Relaxed structures from a DFT study of Si on N's site next to Si on N's site in Si3N4 (P63/m); on the N site with 3 Si at a mean 1.73 Å and the N site with 3 Si at a mean 1.73 Å

They can include metastable forms, forms that only their symmetry keeps from distorting, and reference structures, such as a clean host or a free molecule. Many lattices were held, and may come from another functional. Learned potentials proposed many of the starting structures, and made any amorphous part.

A supercell with the defect (94 N and 74 Si atoms, charge +1, net moment 1 μB), relaxed in HSE06:
168
Lattice="0 -13.173 0 11.4082 -6.5865 0 -3.8027 6.5865 11.6245" pbc="T T T"
Si 3.799 -2.195 0.512
Si 5.793 -14.461 0.699
N 5.331 -12.811 0.719
N 8.949 -11.232 0.734
Si 7.394 -10.477 0.743
N -0.001 -8.782 0.747
N 4.81 -8.721 0.734
Si 9.177 -8.116 0.743
Si 6.242 -7.752 0.744
N 9.054 -6.392 0.734
N 5.253 -4.798 0.719
Si 3.591 -4.375 0.701
N 0.82 -2.148 0.719
Si 2.018 -0.922 0.702
N 8.768 -15.458 0.767
Si 10.062 -14.318 0.753
N 1.397 -11.02 0.768
Si -0.238 -10.472 0.753
N 7.604 -8.782 0.77
Si 1.581 -8.142 0.753
N 1.239 -6.452 0.767
N 10.41 -17.6 2.212
Si 7.924 -15.883 2.208
N 6.424 -15.022 2.193
N 9.973 -13.388 2.212
N 2.188 -13.269 2.196
Si 5.192 -11.945 2.198
Si 9.783 -11.67 2.19
Si 2.187 -11.539 2.209
N 3.8 -10.939 2.19
N 6.588 -10.943 2.208
Si 4.014 -9.224 2.19
N 9.983 -8.582 2.208
N 2.43 -8.53 2.212
N 6.241 -6.821 2.208
Si 1.294 -5.508 2.208
Si 9.017 -5.451 2.19
Si 6.072 -5.111 2.198
N 2.79 -4.641 2.195
N -0.033 -4.411 2.19
N 7.638 -4.407 2.19
Si 0.141 -2.703 2.198
N 3.801 -2.195 3.375
Si 5.426 -14.672 3.57
N 5.182 -12.955 3.61
N 8.971 -11.216 3.644
N 4.813 -8.747 3.644
N 9.029 -6.381 3.644
N 5.202 -4.597 3.61
Si 3.592 -3.951 3.571
N 1.021 -2.206 3.61
Si 2.385 -1.135 3.571
N 8.691 -15.396 3.674
Si 10.04 -14.322 3.675
N 1.382 -11.118 3.675
Si -0.224 -10.488 3.675
Si 7.401 -10.488 3.657
N -0.001 -8.781 3.698
N 7.604 -8.782 3.69
Si 1.588 -8.121 3.675
Si 9.184 -8.105 3.657
Si 6.228 -7.752 3.657
N 1.331 -6.415 3.675
N 2.785 -4.413 5.038
N 6.23 -1.967 5.037
N 2.389 -0.206 5.038
Si 5.179 -12.019 5.078
Si 2.214 -11.643 5.087
N 3.803 -10.979 5.085
N 6.583 -11.01 5.087
Si 4.017 -9.265 5.091
N 2.426 -8.551 5.131
N -1.414 -6.795 5.132
N 6.186 -6.783 5.087
Si 1.37 -5.432 5.087
Si 8.979 -5.433 5.092
Si -1.591 -5.06 5.092
Si 6.014 -5.062 5.078
N 0 -4.389 5.085
N 7.603 -4.39 5.085
Si 0.212 -2.677 5.078
Si 7.821 -2.682 5.086
N -1.364 -1.966 5.087
N -1.015 2.175 5.132
N 3.802 -2.195 6.403
N 5.216 -12.976 6.519
N 8.989 -11.123 6.509
Si 7.383 -10.488 6.531
N 4.885 -8.81 6.508
Si 9.193 -8.121 6.531
Si 6.238 -7.737 6.53
N 8.94 -6.412 6.509
N 5.167 -4.617 6.519
Si 3.595 -3.9 6.484
N 1.023 -2.166 6.519
Si 5.382 -1.521 6.483
Si 2.429 -1.164 6.484
N 8.615 -15.37 6.556
N 1.398 -11.198 6.557
Si -0.207 -10.537 6.596
N 7.605 -8.782 6.556
Si 1.622 -8.082 6.596
Si -1.418 -7.725 6.596
N 1.392 -6.362 6.557
N -0.001 -8.782 6.773
N 2.788 -4.347 7.941
N 6.172 -1.997 7.94
N 2.446 -0.241 7.941
Si 5.212 -12.043 7.979
N 3.835 -10.998 7.98
N 6.606 -11.025 7.983
Si 4.117 -9.3 7.97
N 2.612 -8.443 7.977
N 6.161 -6.795 7.982
N -1.6 -6.689 7.979
Si 1.395 -5.354 7.967
Si 5.977 -5.078 7.979
Si -1.611 -4.957 7.971
N 0.001 -4.352 7.98
N 7.57 -4.408 7.98
Si 7.741 -2.7 7.967
Si 0.217 -2.636 7.979
N -1.362 -1.938 7.983
Si -2.509 1.085 7.97
Si 2.27 1.469 7.967
N -1.014 1.96 7.979
Si 7.369 -10.473 9.435
N 4.965 -8.873 9.41
Si 6.258 -7.732 9.435
N 1.536 -6.221 9.443
N 5.146 -4.642 9.436
N -2.404 -4.436 9.41
Si 3.591 -3.889 9.412
N 3.802 -2.195 9.374
N 1.011 -2.135 9.436
Si -2.221 -1.554 9.435
Si 5.374 -1.531 9.412
Si 2.44 -1.166 9.413
N -2.563 0.137 9.41
N 5.249 0.192 9.435
N 1.449 1.781 9.444
N -2.986 4.442 9.443
N 7.605 -8.782 9.456
Si 1.988 -7.875 9.471
Si -1.78 -7.512 9.474
Si -0.209 2.215 9.473
Si -0.001 -8.782 9.71
Si 5.231 -12.051 10.897
N 3.854 -10.993 10.897
N 6.619 -11.02 10.906
Si 4.21 -9.307 10.9
N 2.859 -8.26 10.897
N 6.159 -6.809 10.906
N -1.884 -6.565 10.9
Si 1.407 -5.3 10.894
Si 5.96 -5.091 10.897
Si -1.652 -4.872 10.901
N 7.565 -4.427 10.897
N -0.013 -4.338 10.897
N 2.79 -4.294 10.89
Si 7.687 -2.716 10.894
Si 0.215 -2.616 10.897
N 6.125 -2.022 10.89
N -1.373 -1.929 10.906
N 2.49 -0.269 10.891
Si -2.561 1.007 10.901
Si 2.311 1.431 10.894
N -0.979 1.651 10.899
